Simulation summary

* amorphous InGaZnO₄ with a low mass density of 5.24 g cm⁻³, In atom (bonded to 6 O at 2.11 to 2.37 Å), undefected host, quenched structure no. 1: r2SCAN with semicore states (remark: such values missed their lab check, which had only other elements; a learned potential made the glass) QCC C_Q for In-115 -162 MHz
* W (110), bare, reaction Hf(MeCp)2Me(OMe) → Hf(MeCp)2(OMe)* + Me* (Hf(MeCp)2Me(OMe) = methoxo(methyl)bis(methylcyclopentadienyl)hafnium) at a full inhibitor layer of trimethoxy(propyl)silane (bound by Si(nPr)(OMe)3 → SiC5H13O2* + CH2O* + ½ H2; 2.0 per nm²), 1.48 nm² periodic slab, gas held at 10 Pa: transition-state theory on optB88-vdW//r2SCAN+rVV10 (remark: not checked against measurements; a product has no bond to the surface, and might desorb; an unconfirmed saddle; the inhibitors move aside, over an unknown barrier; the product can fall back, so it assumes a further step that takes 1 s; with estimated vibrations) log10 of the net rate per site in s⁻¹ at 150 °C, ignoring competing reactions -13.5, log10 of the net rate per site in s⁻¹ at 250 °C, ignoring competing reactions -12.3, log10 of the net rate per site in s⁻¹ at 350 °C, ignoring competing reactions -13.0